C$_{13}$H$_{11}$Br$_2$NO (#2)
functional: r2SCAN+rVV10
electron occupation of the 2p subshell per carbon atom: 2.7
normalized first moment of the occupied C 2p projected density of states about the VBM: -5.34 eV
electron occupation of the 1s subshell per hydrogen atom: 0.6
normalized first moment of the occupied H 1s projected density of states about the VBM: -6.20 eV
electron occupation of the 2p subshell per oxygen atom: 5.0
normalized first moment of the occupied O 2p projected density of states about the VBM: -3.55 eV

Sr$_2$La$_4$As$_3$N$_2$ (#139)
functional: r2SCAN+rVV10
imaginary part of the interband dielectric function at 3 eV: 9.9
imaginary part of the interband dielectric function at 5 eV: 8.3

ScMgZn$_{10}$ (#47)
functional: DFT-r2SCAN
absolute value of the nuclear quadrupole coupling constant of magnesium: 5.04 MHz
max. NQR freq. (Mg): 1.51 MHz

C$_{20}$H$_{22}$N$_2$NiO$_{10}$S$_2$ (#2)
functional: r2SCAN+rVV10
m$_e$* at 5° from [011]: 1.9 m0
conduction-band effective mass 19° off the bc-plane normal: 9.2 m0

ZrAu$_3$Zn (#12)
functional: DFT-r2SCAN
reflectivity at 450 nm: 52 %
reflectivity at 550 nm: 54 %
reflectivity at 633 nm: 54 %
reflectivity at 650 nm: 54 %

Cu$_2$Au$_7$Al$_2$ (#71)
functional: DFT-r2SCAN
mean atomic volume: 16.3 Å³/atom

Y$_8$ZnP$_3$Te$_4$ (#166)
functional: r2SCAN+rVV10
remark: metallic, and in good metals electrons carry most of the heat
K/μ: 1.65
speed of longitudinal sound waves: 4.91 km s⁻¹
transverse wave speed c$_T$: 2.84 km s⁻¹
average elastic wave velocity v$_m$: 3.16 km s⁻¹
Debye temperature T$_D$: 317 K
minimum lattice contribution to the thermal conductivity: 0.67 W m⁻¹ K⁻¹

Sr$_4$Al$_6$O$_{12}$S (#217)
functional: DFT-HSE06
computed E$_g$: 4.45 eV